Simulation summary

(11-20)-oriented rhombohedral Cd₂In₂O₅ surface (R3m), 3.5 Å thick layer / vdW-DF2 (remark: doubtful: it includes the strain energy of another functional's geometry) / surface energy: 0.8 J/m^2
(001)-oriented cubic TiAl₁₂ surface (Im-3), 7.6 Å thick layer / HSE06 hybrid DFT (remark: doubtful: it includes the strain energy of another functional's geometry) / surface energy: 1.0 J/m^2
(0001)-oriented rhombohedral Ta₄Nb₃ surface (R-3m), 6.6 Å thick layer / HSE06 hybrid DFT (remark: doubtful: it includes the strain energy of another functional's geometry) / surface energy: 2.9 J/m^2
(110)-oriented tetragonal MgTi₂Nb surface (P4/mmm), 7.0 Å thick layer / HSE06 hybrid DFT (remark: doubtful: it includes the strain energy of another functional's geometry) / surface energy: 1.9 J/m^2
NaSnF2Br (P21/m), (010) surface, 8.1 Å film / HSE06 hybrid DFT (remark: doubtful: it includes the strain energy of another functional's geometry) / surface energy: 0.2 J/m^2
(100)-oriented tetragonal Ti₂Co₂In surface (P4/mbm), 10.5 Å thick layer / r2SCAN+rVV10 (remark: doubtful: it includes the strain energy of another functional's geometry) / surface energy: 2.2 J/m^2
(100)-oriented tetragonal LaYBC₂ surface (I4mm), 7.5 Å thick layer / r2SCAN meta-GGA (remark: doubtful: the cells may differ in a second way, such as a distortion that only some of them made, so their differences needn't come from the stated change) / surface energy: 1.4 J/m^2
Ru3RhAl4 (I4/mmm), (100) surface, 8.4 Å film / r2SCAN+D3(BJ) / surface energy: 2.9 J/m^2
Pt7Ag5 (P2/m), (100) surface, 11.9 Å film / EAM (force field) / surface energy: 2.1 J/m^2
(010)-oriented monoclinic MoRuNi surface (P2₁/m), 8.4 Å thick layer / DFT (PBEsol) / surface energy: 2.8 J/m^2
(100)-oriented tetragonal Co₃PdNi₃ surface (I4mm), 6.3 Å thick layer / MACE-MPA-0 (machine-learned potential) / surface energy: 2.3 J/m^2
GaAlS2Se (Cm), (010) surface, 11.2 Å film / HISS (remark: doubtful: it includes the strain energy of another functional's geometry) / surface energy: 0.4 J/m^2
Ba2Cu2HfS5 (C2/m), (010) surface, 5.8 Å film / DFT (PBEsol) / surface energy: 0.8 J/m^2
(11-20)-oriented trigonal In₂Al₂NP₃ surface (P3m1), 7.7 Å thick layer / DFT (PBEsol) / surface energy: 0.7 J/m^2
Ir2PtNiAl4 (P4mm), (110) surface, 10.4 Å film / DFT-LDA (remark: doubtful: it includes the strain energy of another functional's geometry) / surface energy: 2.0 J/m^2
NbRhNi (Amm2), (100) surface, 5.8 Å film / DFT (PBEsol) / surface energy: 2.6 J/m^2